Calculated properties

- FeInO₈Ta₂ [Cm]: HSE06 hybrid DFT (remark: doubtful: it includes the strain energy of another functional's geometry) energy relative to the composition-weighted average of InTaO₄ and FeTaO₄ in their C2/m forms 16.73 meV per atom